Simulation summary

At the PW91 level, B2 ScAg shows a D(E) averaged from about 0.2 eV below to about 0.2 eV above EF of 0.843 states/eV per atom and an average electron speed at the Fermi level of 4.312 10⁵ m/s.
According to r2SCAN, the (010) surface plane of TiHf₂NbC₄ (No. 12) (7.9 Å film) has a D(E) averaged from about 0.2 eV below to about 0.2 eV above EF of 0.283 states/eV per atom.
According to PBE, the (010) surface of NbW2 (Fmmm) (11.4 Å film) has a D(E) averaged from about 0.2 eV below to about 0.2 eV above EF of 0.789 states/eV per atom.
At the r2SCAN+SOC level, the (0001) surface plane of PaPt₃ (No. 194) (5.0 Å film) shows a D(E) averaged from about 0.2 eV below to about 0.2 eV above EF of 0.474 states/eV per atom.
According to r2SCAN, the (001) surface plane of α-Sr₂CrO₄ (No. 139) (6.3 Å film) has a D(E) averaged from about 0.2 eV below to about 0.2 eV above EF of 0.450 states/eV per atom, a spin polarization ratio near the Fermi energy of 100 % and a maximum local spin moment of 1.643 Bohr magnetons.
At the PBE level, the (112̄0) surface plane of Ge₆SiC (No. 156) (9.6 Å film) shows a D(E) averaged from about 0.2 eV below to about 0.2 eV above EF of 0.213 states/eV per atom.
At the PBEsol level, a slab cut parallel to the (111) plane of Au (gold) (about 12 Å thick) shows a D(E) averaged from about 0.2 eV below to about 0.2 eV above EF of 0.301 states/eV per atom.
According to PBEsol, CaLi₂ (No. 139) has a D(E) averaged from about 0.2 eV below to about 0.2 eV above EF of 0.793 states/eV per atom and an average electron speed at the Fermi level of 5.129 10⁵ m/s.
According to PBE, the (001) surface plane of rock-salt yttrium monoselenide (17.1 Å film) has a D(E) averaged from about 0.2 eV below to about 0.2 eV above EF of 0.450 states/eV per atom.
According to revPBE, HfTi2C3 (P-3m1) has a D(E) averaged from about 0.2 eV below to about 0.2 eV above EF of 0.148 states/eV per atom.
According to PBE, HfTiSi₂ (No. 11) has a D(E) averaged from about 0.2 eV below to about 0.2 eV above EF of 0.267 states/eV per atom.
According to PBE, the (110) surface plane of RuCoAl₂ (No. 123) (8.2 Å film) has a D(E) averaged from about 0.2 eV below to about 0.2 eV above EF of 0.876 states/eV per atom.
At the PBEsol level, Mn₂IrCoGe₂ (No. 187) shows a D(E) averaged from about 0.2 eV below to about 0.2 eV above EF of 0.714 states/eV per atom, a spin polarization ratio near the Fermi energy of -3.92 %, a Hill-averaged shear modulus GH of 48.67 GPa, an E_Hill of 133.6 GPa, a c11 of 305.9 GPa and a c12 of 212.0 GPa.
At the PBE level, LaNiZn (No. 189) shows a D(E) averaged from about 0.2 eV below to about 0.2 eV above EF of 0.724 states/eV per atom.
At the PBE+D3(BJ) level, hexagonal gallium telluride shows a D(E) averaged from about 0.2 eV below to about 0.2 eV above EF of 0.018 states/eV per atom.
At the PBE level, La₂CuSi (No. 123) shows a D(E) averaged from about 0.2 eV below to about 0.2 eV above EF of 0.767 states/eV per atom.
At the PBEsol level, NiCu₂Al (No. 216) shows a D(E) averaged from about 0.2 eV below to about 0.2 eV above EF of 0.398 states/eV per atom, an average electron speed at the Fermi level of 8.105 10⁵ m/s, a Hill-averaged shear modulus GH of 40.95 GPa, an E_Hill of 113.7 GPa, a c11 of 172.3 GPa and a c12 of 167.5 GPa.
At the revPBE level, MoIr (No. 166) shows a D(E) averaged from about 0.2 eV below to about 0.2 eV above EF of 0.795 states/eV per atom and an average electron speed at the Fermi level of 6.372 10⁵ m/s.
At the LDA level, a (100) film of Ni2GeSi (about 9 Å thick) shows a D(E) averaged from about 0.2 eV below to about 0.2 eV above EF of 0.359 states/eV per atom.
At the PBEsol level, a (110) film of Cs (about 8 Å thick, with Cd for the outermost Cs) shows a D(E) averaged from about 0.2 eV below to about 0.2 eV above EF of 0.916 states/eV per atom.
According to vdW-DF-cx, SrCd₂PSb (No. 156) has a D(E) averaged from about 0.2 eV below to about 0.2 eV above EF of 0.031 states/eV per atom.
At the PBE level, a slab cut parallel to the (0001) plane of Ru (ruthenium) (about 11 Å thick, with Mo for the outermost Ru) shows a D(E) averaged from about 0.2 eV below to about 0.2 eV above EF of 1.160 states/eV per atom.
According to LDA, NiCu3 (R-3m) has a D(E) averaged from about 0.2 eV below to about 0.2 eV above EF of 0.496 states/eV per atom and an average electron speed at the Fermi level of 5.624 10⁵ m/s.
According to PBEsol, the (112̄0) surface plane of MnSb (manganese antimonide) (No. 194) (8.0 Å film) has a D(E) averaged from about 0.2 eV below to about 0.2 eV above EF of 0.681 states/eV per atom, a spin polarization ratio near the Fermi energy of -3.90 % and a maximum local spin moment of 3.398 Bohr magnetons.
At the PBEsol level, MoN (molybdenum mononitride) (No. 194) shows a D(E) averaged from about 0.2 eV below to about 0.2 eV above EF of 0.399 states/eV per atom.
At the PBE level, Zr₄CN₃ (No. 12) shows a D(E) averaged from about 0.2 eV below to about 0.2 eV above EF of 0.288 states/eV per atom.
At the optB88-vdW level, a slab cut parallel to the (001) plane of AlAs (aluminum arsenide) (about 8 Å thick, with Sb for the outermost Al) shows a D(E) averaged from about 0.2 eV below to about 0.2 eV above EF of 0.446 states/eV per atom.
According to PBEsol, the (001) surface plane of VPtNi (No. 15) (6.4 Å film) has a D(E) averaged from about 0.2 eV below to about 0.2 eV above EF of 0.932 states/eV per atom.
At the LDA (VWN) level, a slab cut parallel to the (111) plane of Co (cobalt) (about 14 Å thick, with Ni for the outermost Co) shows a D(E) averaged from about 0.2 eV below to about 0.2 eV above EF of 1.287 states/eV per atom, a spin polarization ratio near the Fermi energy of -74.09 % and a maximum local spin moment of 1.715 Bohr magnetons.
At the PBEsol level, the (001) surface plane of lacunar spinel GaNb₄Se₈ (5.2 Å film) shows a D(E) averaged from about 0.2 eV below to about 0.2 eV above EF of 0.721 states/eV per atom.
According to r2SCAN, the (101) surface of NiIn2 (I4/mcm) (4.2 Å film) (remark: doubtful) has a D(E) averaged from about 0.2 eV below to about 0.2 eV above EF of 0.784 states/eV per atom.
According to rev-vdW-DF2, the (001) surface plane of ZnTi₄As₄Se (No. 139) (10.1 Å film) has a D(E) averaged from about 0.2 eV below to about 0.2 eV above EF of 0.737 states/eV per atom.